Within DFT-HSE06, a vacancy of O in rutile SnO2 (P42/mnm) (net spin 1 μB at charge +1 and 0 μB at charge 0) is found to have an offset ΔQ of the potential energy curve minima for charge states +1 and 0 of 3.50 amu^½ Å and a maximum atomic displacement between charge states +1 and 0 of 0.16 angstrom.
interstitial O near the interface of HfSiO4 on Si(001) (0.5 Å into the Si from interface 2, the lower (001) face of Si against HfSiO4, bonded to 3 Si at charge +2, bonded to 2 Si at charge -2) was studied in DFT-HSE06 (remark: one site in one model; one charge is only metastable; its rebonding leaves an atom further out short of a bond; this method missed its lab check; includes rebonding), where its total mass-weighted displacement, 0/-2 equals 11.9 amu^½ Å.
A complex of C incorporated on the As sublattice and the As vacancy in zinc blende GaAs (F-43m) (spin-polarized, total moment 0 μB at charge state +2 and 1 μB at charge state +1) was studied in DFT-r2SCAN (remark: one charge is never the lowest (negative U)), where its offset ΔQ of the potential energy curve minima for charge states +2 and +1 equals 5.27 amu^½ Å and its maximum atomic displacement between charge states +2 and +1 equals 0.50 angstrom.
In on Al's site near the interface of Al2O3 on As-terminated In0.5Ga0.5As(001) (located 0.4 Å into the amorphous Al2O3 film from interface 1, the upper As-terminated (001) In0.5Ga0.5As surface, bonded to 4 O atoms) was studied in DFT-HSE06 (remark: one site in one model; the glass itself may hold the carrier; includes a wider rearrangement of the stack; not converged with the cell's size; this method missed its lab check; includes rebonding), where its total mass-weighted displacement, 0/-2 equals 18.0 amu^½ Å.